DFT results

| Compound | System | Method | Remark | Mean energy of the minority-spin Ce f level in the conduction band (above the valence band edge) [eV] | Bottom of the minority-spin Ce f level in the conduction band (above the valence band edge) [eV] | Top of the minority-spin Ce f level in the conduction band (above the valence band edge) [eV] | Filling of the minority-spin Ce f level in the conduction band [%] | Share on Ce of the minority-spin Ce f level in the conduction band [%] |
|---|---|---|---|---|---|---|---|---|
| MgZnO2 (Pmc21) with 6.25% of the Mg sites occupied by Ce (1.3×10²¹ cm⁻³) | non-SOC calculation, ordered alloy host at its undoped r2SCAN lattice constants, periodic neutral impurity array | r²SCAN | not checked against measurements; dopant states pin the Fermi level, so the carrier count is an estimate | 5.42 | 4.62 | 6.96 | 0.0 | 78 |